MoMnFeAl in F-43m was studied in MACE-MPA-0 (machine-learned potential), where its lowest optical phonon at the zone centre (negative if imaginary) equals 180.3 cm⁻¹.

Within DFT (r2SCAN), hexagonal FeNiGe(11-20) (8.0 Å film) (remark: not the ground state) is found to have a mean distance to the nearest neighbour of 2.399 Å, a distance between the film's outermost nuclei of 6.417 Å and a shortest distance between two atoms of 2.305 Å.

Within PET-OMat-S (machine-learned potential), the point defect V<sub>Pt</sub><sup>0</sup> in IrPtSi in F-43m, cubic (48-atom cell, from the pure elements) is found to have a formation energy of 2.4 eV.

The point defect Ga<sub>Pd</sub><sup>0</sup> in MgRhPdGa in F-43m, cubic (32-atom cell) was studied in optB88-vdW, where its density of states within about 0.4 eV of the Fermi level equals 0.428 states/eV per atom.